First-principles data

Compound  Symmetry  Functional  Smallest vertical gap relative to the band gap Eg, both from DD-r2SCANH [eV]
rhombohedral Al4Si4C7  R-3m  DD-r2SCANH  0.72
rhombohedral TlPF6  R-3  DD-r2SCANH with spin-orbit coupling  0.07
rhombohedral Mg2Y2B2N5Cl  R-3m  DD-r2SCANH with spin-orbit coupling  0.49
rhombohedral N2OC2F33P5  R3m  DD-r2SCANH  0.00
orthorhombic TaLaO4  -  DD-r2SCANH with spin-orbit coupling  0.07
tetragonal AgRb2SbO4  P4/mmm  DD-r2SCANH with spin-orbit coupling  0.63
rhombohedral LiSbF6  R-3  DD-r2SCANH with spin-orbit coupling  0.01
tetragonal Zn3OF4  P-4m2  DD-r2SCANH with spin-orbit coupling  0.00
Li2Sr2Mg2SiTeSe2  P-3m1  DD-r2SCANH with spin-orbit coupling  0.79
normal spinel Mg2TiO4  Fd-3m  DD-r2SCANH  0.00
cubic Zn3MgTe4  P-43m  DD-r2SCANH with spin-orbit coupling  0.00
trigonal AgCu2Na2KP2  P-3m1  DD-r2SCANH with spin-orbit coupling  0.00